Simulation summary

crystal, space group, system, method, remark, result, experiment
AuBS2, I-42d, -, RPA@r2SCAN, -, formation enthalpy -0.2 eV atom⁻¹, -
CaAu2Si2, #139, -, PBEsol, -, wavenumber of the lowest-lying optical phonon at the Brillouin zone centre (negative if imaginary) 54.35 cm⁻¹, -
ZrCuSn, P63mc, -, HSE06, -, c33 165.1 GPa; c44 78.88 GPa; VRH Poisson's ratio 0.247; longitudinal wave velocity of the polycrystalline aggregate 5.077 km s⁻¹; S-wave velocity of the polycrystalline material 2.945 km s⁻¹; Debye temperature from elastic constants 366.3 K, -
ordered GaP0.5Sb0.5, #8, fixed Ga2AsSb cell, r2SCAN, without LO-TO splitting, highest optical phonon frequency at Γ 329 cm⁻¹, -
AlAs, P42/mnm, -, TASK, -, calculated E_gap 2.6 eV, "AlAs (cubic, F-43m): band gap 2.16 eV (indirect)"
NbWSSe3, #156, -, r2SCAN+D3(BJ), -, density of states within about 0.2 eV of the Fermi energy 0.445 states/eV per atom, -
HgPbSn2Te4, #10, -, PBEsol, -, density of states within about 0.2 eV of the Fermi energy 0.329 states/eV per atom; G_Hill 14.39 GPa; E_VRH 39.18 GPa; VRH Poisson's ratio 0.362; longitudinal wave velocity of the polycrystalline aggregate 2.912 km s⁻¹; S-wave velocity of the polycrystalline material 1.355 km s⁻¹, -
B5NAs4, #44, -, GFN1-xTB (tight binding), -, volume per atom 12 Å³ per atom, -
IrAg2CuAl4, #156, "+1.6% [11-20] uniaxial strain, lateral dimensions fixed", r2SCAN, -, "density of states within about 0.2 eV of the Fermi energy 0.229 states/eV per atom; total energy per atom referenced to zero strain 2.645 meV atom⁻¹; uniaxial stress (+ tensile, − compressive) 3.207 GPa", -
Ir2PdLi3, #65, -, SevenNet-0 (machine-learned potential), -, volume per atom 13 Å³ per atom, -
HfPt2Au, #139, -, PET-MAD-S 1.6 (machine-learned potential), without LO-TO splitting, highest optical phonon frequency at Γ 144 cm⁻¹, -
Fe8Co3Ni, #12, -, SevenNet-l3i5 (machine-learned potential), -, Debye temperature from elastic constants 470.8 K, -